Relaxed structures from a DFT study of Al substituting for Mo at the (103)[010] symmetric tilt grain boundary in C11b MoSi2

They can include metastable forms and reference structures, such as a clean host or a free molecule. Learned potentials proposed many of the starting structures, and made any amorphous part.

A periodic cell (AlMo59Si120), relaxed in r2SCAN with the first 15 atoms held:
180
Lattice="8.0044 6.1925 0 -8.0044 6.1925 0 0 0 24.2458" pbc="T T T"
Si -2.401 2.335 0
Si 0.8 2.334 0
Mo -4.002 4.344 0
Mo -0.8 4.344 0
Mo 2.401 4.343 0
Mo 5.603 4.344 0
Si -5.603 6.363 0
Si -2.401 6.364 0
Si 0.8 6.364 0
Si 4.002 6.364 0
Si 7.204 6.364 0
Si -4.002 8.527 0
Si -0.8 8.527 0
Si 2.401 8.527 0
Mo 0.8 10.536 0
Mo -0.803 1.862 2.026
Mo 2.4 1.863 2.022
Si -2.402 3.918 2.017
Si 0.799 3.918 2.015
Si 4.001 3.918 2.014
Si -7.204 6 2.014
Si -4.001 6 2.014
Si -0.802 5.999 2.014
Si 2.401 6 2.014
Si 5.603 6.001 2.013
Mo -2.403 8.055 2.028
Mo 0.796 8.055 2.023
Mo 3.999 8.055 2.026
Si -0.801 10.111 2.014
Si 2.401 10.111 2.015
Si 0.803 1.44 4.021
Si -4.003 3.522 4.05
Si -0.8 3.522 4.05
Si 2.402 3.524 4.045
Mo -5.6 5.581 4.04
Mo -2.402 5.579 4.046
Mo 0.797 5.581 4.039
Mo 4 5.58 4.038
Mo 7.205 5.58 4.038
Si -4.002 7.633 4.024
Si -0.802 7.633 4.024
Si 2.398 7.632 4.021
Si 5.602 7.63 4.023
Si -2.401 9.72 4.044
Si 0.799 9.716 4.045
Si -4.002 5.149 6.042
Si -0.801 5.149 6.042
Si 2.391 5.155 6.026
Si 5.603 5.16 6.035
Si 0.811 11.348 6.026
Si -0.792 1.047 6.058
Mo -2.401 3.08 6.074
Mo 0.804 3.095 6.059
Mo 4.006 3.102 6.068
Si -5.596 7.239 6.065
Si -2.4 7.23 6.068
Si 0.796 7.239 6.065
Si 3.995 7.239 6.059
Mo -0.803 9.294 6.068
Mo 2.398 9.287 6.059
Si 3.946 4.791 8.043
Si -2.4 8.839 8.036
Si -0.742 10.983 8.043
Si -0.79 2.673 8.062
Si 2.406 2.675 8.062
Si -2.4 4.75 8.089
Si -5.596 4.757 8.075
Si 0.795 4.757 8.074
Mo -7.19 6.811 8.077
Mo -3.999 6.805 8.093
Mo -0.802 6.805 8.093
Mo 2.389 6.811 8.077
Mo 5.604 6.789 8.089
Si 0.798 8.868 8.062
Si 3.993 8.865 8.062
Al 5.605 4.345 10.046
Si -2.4 2.283 10.099
Si 0.809 2.276 10.104
Mo -4.026 4.326 10.095
Mo -0.77 4.326 10.095
Mo 2.448 4.334 10.096
Si -5.605 6.38 10.108
Si -2.4 6.38 10.115
Si 0.806 6.381 10.108
Si 3.969 6.431 10.081
Si 7.239 6.431 10.081
Si -4.041 8.416 10.134
Si -0.759 8.416 10.134
Si 2.396 8.468 10.105
Mo 0.759 10.526 10.097
Mo -0.802 1.847 12.115
Si -2.401 3.866 12.133
Si 0.798 3.86 12.142
Si -7.208 6.002 12.139
Si -4.005 5.996 12.132
Si -0.796 5.996 12.132
Si 2.407 6.001 12.139
Si 5.604 6.038 12.102
Mo -5.613 8.03 12.125
Mo -2.401 8.027 12.114
Mo 0.812 8.03 12.126
Mo 4.005 8.04 12.115
Si 2.405 10.053 12.142
Si 3.928 3.845 12.168
Si -0.725 10.037 12.167
Mo 5.604 4.337 14.059
Si -2.401 6.381 14.144
Si -2.402 2.269 14.154
Si 0.789 2.273 14.161
Mo -3.999 4.324 14.159
Mo -0.805 4.324 14.159
Mo 2.387 4.32 14.172
Si -5.602 6.377 14.159
Si 0.8 6.377 14.16
Si 4.001 6.387 14.153
Si 7.206 6.386 14.153
Si -4.013 8.459 14.154
Si -0.79 8.458 14.155
Si 2.412 8.465 14.161
Mo 0.814 10.512 14.173
Si -0.802 2.663 16.189
Si 2.397 2.664 16.19
Si -5.594 4.75 16.172
Si -2.401 4.75 16.166
Si 0.792 4.75 16.172
Si 3.997 4.747 16.16
Mo -7.206 6.796 16.164
Mo -3.999 6.806 16.162
Mo -0.804 6.806 16.162
Mo 2.403 6.796 16.164
Mo 5.603 6.787 16.16
Si -2.401 8.863 16.182
Si 0.805 8.856 16.191
Si 4.004 8.855 16.19
Si -0.795 10.94 16.16
Si -0.801 1.037 18.177
Mo -2.401 3.091 18.188
Mo 0.799 3.091 18.19
Si -4 5.148 18.209
Si -0.801 5.148 18.209
Si 2.402 5.146 18.207
Si 5.604 5.147 18.205
Si -5.603 7.232 18.177
Si -2.401 7.232 18.178
Si 0.802 7.231 18.177
Si 4.004 7.229 18.177
Mo -4 9.285 18.183
Mo -0.802 9.285 18.183
Mo 2.403 9.284 18.19
Si 0.801 11.339 18.207
Si 0.801 1.435 20.22
Si -4.001 3.52 20.197
Si -0.8 3.52 20.197
Si 2.402 3.521 20.196
Mo -5.602 5.578 20.208
Mo -2.4 5.578 20.209
Mo 0.801 5.578 20.208
Mo 4.003 5.577 20.208
Mo 7.205 5.577 20.208
Si -4.002 7.629 20.22
Si -0.799 7.629 20.22
Si 2.403 7.628 20.22
Si 5.604 7.627 20.22
Si -2.401 9.714 20.196
Si 0.801 9.713 20.196
Mo -0.798 1.86 22.225
Mo 2.403 1.861 22.224
Si -2.4 3.916 22.227
Si 0.802 3.916 22.226
Si 4.003 3.915 22.226
Si -7.203 5.997 22.228
Si -4.002 5.997 22.228
Si -0.799 5.997 22.228
Si 2.402 5.997 22.228
Si 5.604 5.997 22.228
Mo -2.399 8.053 22.226
Mo 0.803 8.053 22.224
Mo 4.005 8.053 22.225
Si -0.799 10.108 22.226
Si 2.403 10.108 22.226

A periodic cell (AlMo59Si120), relaxed in r2SCAN with the first 15 atoms held:
180
Lattice="8.0044 6.1925 0 -8.0044 6.1925 0 0 0 24.2458" pbc="T T T"
Si -2.401 2.335 0
Si 0.8 2.334 0
Mo -4.002 4.344 0
Mo -0.8 4.344 0
Mo 2.401 4.343 0
Mo 5.603 4.344 0
Si -5.603 6.363 0
Si -2.401 6.364 0
Si 0.8 6.364 0
Si 4.002 6.364 0
Si 7.204 6.364 0
Si -4.002 8.527 0
Si -0.8 8.527 0
Si 2.401 8.527 0
Mo 0.8 10.536 0
Mo -0.752 1.861 2.019
Si -2.376 3.917 2.018
Si 0.826 3.917 2.018
Si 4.028 3.917 2.017
Si -7.176 5.998 2.017
Si -3.974 5.998 2.016
Si -0.772 5.997 2.016
Si 2.43 5.998 2.016
Si 5.631 5.998 2.016
Mo -5.554 8.054 2.02
Mo -2.352 8.054 2.02
Mo 0.849 8.054 2.02
Mo 4.051 8.055 2.021
Si -0.774 10.11 2.018
Si 2.428 10.11 2.017
Si 0.831 1.439 4.025
Si -3.971 3.523 4.049
Si -0.768 3.523 4.05
Si 2.433 3.524 4.049
Mo -5.572 5.581 4.034
Mo -2.37 5.58 4.036
Mo 0.832 5.58 4.034
Mo 4.033 5.58 4.036
Si -3.973 7.63 4.023
Si -0.769 7.63 4.022
Si 2.432 7.631 4.025
Si 5.633 7.631 4.026
Si -2.37 9.717 4.048
Si 0.833 9.716 4.048
Mo -0.769 11.773 4.036
Si -3.97 5.152 6.039
Si -0.766 5.152 6.039
Si 2.435 5.153 6.038
Si 5.636 5.151 6.039
Si 0.835 11.347 6.036
Si -0.766 1.043 6.069
Mo -2.37 3.095 6.058
Mo 0.834 3.095 6.059
Si -5.565 7.234 6.066
Si -2.368 7.239 6.06
Si 0.831 7.234 6.065
Si 4.036 7.234 6.07
Mo -3.971 9.291 6.054
Mo -0.768 9.291 6.053
Mo 2.433 9.287 6.058
Si -0.766 2.669 8.062
Si 2.435 2.672 8.057
Si -5.574 4.757 8.083
Si -2.368 4.753 8.076
Si 0.835 4.758 8.083
Si 4.032 4.757 8.08
Mo -7.169 6.809 8.078
Mo -3.969 6.807 8.071
Mo -0.768 6.808 8.071
Mo 2.433 6.805 8.079
Mo 5.636 6.798 8.091
Si -2.368 8.869 8.052
Si 0.837 8.865 8.051
Si 4.035 8.862 8.061
Si -0.762 10.951 8.075
Si -2.371 2.278 10.1
Si 0.841 2.284 10.095
Mo -3.951 4.331 10.096
Mo -0.749 4.327 10.084
Mo 2.468 4.335 10.11
Si -5.575 6.393 10.09
Si -2.366 6.363 10.092
Si 0.838 6.387 10.091
Si 4.021 6.403 10.096
Si 7.249 6.4 10.096
Si -3.976 8.492 10.068
Si -0.737 8.501 10.051
Si 2.42 8.475 10.092
Mo -2.339 10.534 10.09
Mo 0.849 10.525 10.087
Mo -0.782 1.859 12.124
Si -2.401 3.863 12.123
Si 0.798 3.875 12.127
Si 4.052 3.862 12.119
Si -4.052 5.926 12.13
Si -0.749 5.926 12.116
Si -7.195 6.01 12.118
Si 2.393 6.01 12.127
Si 5.604 6.033 12.123
Mo -5.562 8.042 12.124
Al -2.4 7.955 12.123
Mo 0.76 8.042 12.122
Mo 3.984 8.052 12.122
Si -0.848 10.055 12.127
Si 2.404 10.067 12.119
Si -2.431 2.278 14.146
Si 3.957 6.4 14.149
Si 7.186 6.403 14.15
Mo 0.735 10.528 14.136
Si 0.783 2.283 14.153
Mo -4.053 4.327 14.161
Mo -0.851 4.331 14.15
Mo 2.354 4.333 14.159
Mo 5.541 4.342 14.156
Si -5.64 6.387 14.155
Si -2.436 6.363 14.154
Si 0.773 6.393 14.156
Si -4.065 8.501 14.194
Si -0.826 8.492 14.179
Si 2.361 8.476 14.15
Mo 0.769 0.613 16.167
Si -0.832 2.67 16.185
Si 2.365 2.673 16.195
Si -5.636 4.758 16.163
Si -2.434 4.753 16.17
Si 0.772 4.757 16.163
Si 3.964 4.759 16.17
Mo -4.035 6.808 16.174
Mo -0.834 6.807 16.174
Mo 2.366 6.809 16.168
Mo 5.571 6.798 16.154
Si -2.434 8.87 16.194
Si 0.767 8.865 16.189
Si 3.968 8.861 16.184
Si -0.83 10.95 16.166
Si -0.834 1.042 18.176
Mo -2.433 3.095 18.188
Mo 0.769 3.095 18.188
Mo 3.97 3.099 18.193
Si -4.037 5.152 18.207
Si -0.832 5.152 18.207
Si 2.367 5.154 18.209
Si 5.571 5.152 18.207
Si -5.633 7.234 18.181
Si -2.434 7.239 18.186
Si 0.763 7.234 18.18
Si 3.969 7.235 18.177
Mo -0.831 9.291 18.192
Mo 2.368 9.288 18.186
Si 0.767 11.346 18.207
Si 0.77 1.439 20.221
Si -4.034 3.523 20.196
Si -0.832 3.523 20.197
Si 2.369 3.524 20.198
Mo -5.635 5.58 20.212
Mo -2.432 5.58 20.21
Mo 0.77 5.581 20.212
Mo 3.971 5.581 20.209
Mo 7.173 5.58 20.209
Si -4.034 7.631 20.224
Si -0.83 7.631 20.223
Si 2.371 7.631 20.22
Si 5.573 7.632 20.22
Si -2.433 9.717 20.198
Si 0.769 9.716 20.197
Mo -0.85 1.862 22.225
Mo 2.352 1.861 22.227
Si -2.427 3.917 22.228
Si 0.774 3.917 22.228
Si 3.976 3.918 22.228
Si -7.232 5.998 22.229
Si -4.03 5.998 22.23
Si -0.828 5.998 22.23
Si 2.374 5.998 22.229
Si 5.576 5.998 22.23
Mo -2.451 8.054 22.225
Mo 0.751 8.054 22.226
Mo 3.953 8.054 22.226
Si -0.826 10.11 22.228
Si 2.376 10.11 22.228

A slab (AlMo59Si120), relaxed in r2SCAN with the first 15 atoms held:
180
Lattice="8.0044 6.1925 0 -8.0044 6.1925 0 0 0 35.27" pbc="T T F"
Si -2.403 2.334 18.648
Si 0.799 2.334 18.648
Mo -4.004 4.343 18.646
Mo -0.802 4.343 18.646
Mo 2.4 4.343 18.646
Mo 5.601 4.343 18.646
Si -5.604 6.364 18.648
Si -2.403 6.364 18.648
Si 0.799 6.364 18.648
Si 4 6.364 18.648
Si 7.202 6.364 18.648
Si -4.004 8.526 18.648
Si -0.802 8.526 18.648
Si 2.4 8.526 18.648
Mo 0.799 10.535 18.646
Si -2.4 3.866 6.497
Si 0.802 3.866 6.497
Si 4.003 3.866 6.497
Si -0.799 10.059 6.497
Si 2.403 10.059 6.497
Mo -0.796 1.834 6.614
Si -7.204 6.068 6.579
Si -4.002 6.068 6.579
Si -0.8 6.068 6.579
Si 2.402 6.067 6.579
Si 5.604 6.068 6.579
Mo -5.599 8.026 6.614
Mo -2.397 8.027 6.614
Mo 0.805 8.026 6.614
Mo 4.007 8.026 6.614
Si -2.399 2.27 8.515
Si 0.802 2.27 8.515
Mo -4.003 4.355 8.53
Mo -0.801 4.355 8.53
Mo 2.401 4.355 8.53
Mo 5.603 4.355 8.53
Si -5.602 6.412 8.541
Si -2.4 6.412 8.541
Si 0.802 6.412 8.541
Si 4.003 6.412 8.541
Si 7.205 6.412 8.541
Si -4 8.463 8.514
Si -0.798 8.463 8.514
Si 2.403 8.463 8.515
Mo 0.8 10.547 8.53
Si -5.602 4.767 10.541
Si -2.401 4.767 10.541
Si 0.801 4.767 10.541
Si 4.003 4.767 10.541
Si -0.8 10.96 10.541
Mo 0.801 0.63 10.582
Si -0.8 2.688 10.564
Si 2.402 2.688 10.564
Mo -4.002 6.823 10.582
Mo -0.8 6.823 10.582
Mo 2.402 6.823 10.582
Mo 5.604 6.823 10.583
Si -2.401 8.881 10.564
Si 0.801 8.881 10.564
Si 4.003 8.881 10.564
Si -0.8 1.047 12.569
Mo -2.401 3.104 12.588
Mo 0.801 3.104 12.588
Mo 4.003 3.104 12.588
Si -4.002 5.16 12.593
Si -0.8 5.16 12.593
Si 2.402 5.16 12.593
Si 5.603 5.16 12.593
Si -5.603 7.239 12.569
Si -2.401 7.239 12.569
Si 0.801 7.239 12.569
Si 4.003 7.239 12.569
Mo -0.8 9.296 12.588
Mo 2.402 9.296 12.588
Si 0.801 11.352 12.593
Si 0.8 1.441 14.616
Si -4.002 3.527 14.589
Si -0.8 3.527 14.589
Si 2.402 3.527 14.589
Mo -5.603 5.583 14.613
Mo -2.401 5.584 14.613
Mo 0.801 5.583 14.613
Mo 4.003 5.583 14.613
Mo 7.204 5.583 14.613
Si -4.002 7.634 14.616
Si -0.8 7.634 14.616
Si 2.401 7.634 14.616
Si 5.603 7.634 14.616
Si -2.401 9.719 14.589
Si 0.801 9.719 14.589
Mo -0.8 1.863 16.63
Mo 2.402 1.863 16.63
Si -2.402 3.918 16.625
Si 0.8 3.918 16.625
Si 4.002 3.918 16.625
Si -7.204 5.997 16.627
Si -4.002 5.996 16.626
Si -0.8 5.996 16.626
Si 2.401 5.997 16.627
Si 5.603 5.996 16.627
Mo -2.4 8.055 16.631
Mo 0.802 8.055 16.63
Mo 4.003 8.055 16.63
Si -0.8 10.11 16.625
Si 2.401 10.11 16.625
Mo -0.804 1.863 20.665
Mo 2.397 1.863 20.665
Si -2.404 3.918 20.668
Si 0.796 3.92 20.667
Si 3.998 3.92 20.666
Si -7.208 5.998 20.667
Si -4.004 5.997 20.666
Si -0.805 5.997 20.666
Si 2.399 5.998 20.667
Si 5.6 5.999 20.666
Mo -2.406 8.056 20.666
Mo 0.795 8.055 20.664
Mo 3.997 8.055 20.665
Si -0.802 10.112 20.665
Si 2.399 10.112 20.667
Si 0.799 1.442 22.68
Si -4.007 3.52 22.709
Si -0.802 3.52 22.709
Si 2.398 3.524 22.701
Mo -5.606 5.584 22.684
Mo -2.405 5.583 22.686
Mo 0.797 5.584 22.684
Mo 3.998 5.584 22.684
Mo 7.201 5.583 22.684
Si -4.005 7.631 22.679
Si -0.804 7.632 22.678
Si 2.396 7.634 22.68
Si 5.6 7.632 22.682
Si -2.404 9.721 22.694
Si 0.797 9.717 22.701
Si -0.801 1.051 24.732
Mo -2.405 3.089 24.7
Mo 0.805 3.104 24.697
Mo 4.006 3.118 24.697
Si -4.007 5.159 24.706
Si -0.802 5.159 24.706
Si 2.383 5.167 24.691
Si 5.6 5.162 24.701
Si -5.605 7.249 24.728
Si -2.405 7.23 24.723
Si 0.796 7.249 24.727
Si 3.997 7.244 24.731
Mo -0.811 9.31 24.697
Mo 2.39 9.297 24.697
Si 0.812 11.36 24.691
Si -0.808 2.713 26.732
Si 2.449 2.693 26.737
Si 3.952 4.796 26.686
Mo -4.004 6.82 26.723
Mo -0.805 6.82 26.723
Si -2.404 8.82 26.7
Si 0.748 8.886 26.737
Si 4.003 8.906 26.732
Si -0.757 10.988 26.687
Mo 0.793 0.639 26.758
Si -5.618 4.744 26.766
Si 0.81 4.745 26.765
Si -2.404 4.76 26.758
Mo 2.402 6.832 26.757
Mo 5.599 6.794 26.776
Mo -3.99 4.325 28.647
Mo -0.816 4.322 28.647
Al 5.598 4.352 28.648
Si -2.402 2.312 28.722
Si 0.781 2.425 28.689
Mo 2.519 4.32 28.671
Si 2.412 8.618 28.692
Mo 0.677 10.511 28.671
Si -5.636 6.248 28.828
Si 0.829 6.248 28.826
Si -2.405 6.491 28.811
Si 3.888 6.487 28.826
Si 7.308 6.48 28.826
Si -4.291 8.263 28.875
Si -0.517 8.262 28.872
